Computed values

Crystal  System  Method  Remark  Shortest Ag–F separation, defect charge +2 [angstrom]  Ag off-site displacement, q = +2 [angstrom]  Shortest Ag–F separation, defect charge -1 [angstrom]  Ag off-site displacement, q = -1 [angstrom]  Shortest Ag–F separation, defect charge -2 [angstrom]  Ag off-site displacement, q = -2 [angstrom]
α-AlF3  point defect Ag_Al  r²SCAN  this charge state isn't settled  1.93  0.01  2.04  0.01  2.25  0.02